rock-salt RbF (space group Fm-3m), (001) surface, 17.2 Å film | PBE | E$_{vac}$ − E$_{CBM}$ 0.80 eV
α-quartz SiO$_{2}$ (space group P3$_{1}$21, #152), (0001)-oriented surface, 9.1-Å-thick slab | HSEsol | E$_{vac}$ − E$_{VBM}$ 9.66 eV [experimental value: SiO2 (amorphous): ionisation energy = 9.4 eV]
rock-salt TiN (space group Fm$\bar{3}$m, #225), (110)-oriented surface, 10.4-Å-thick slab | PBE | electronic DOS in a window of about ±0.2 eV centered on the Fermi energy 0.456 states/eV per atom
CoCuAl (space group F-43m), (110) surface, 5.9 Å film | PBE (remark: doubtful) | net magnetization 0.27 μB/atom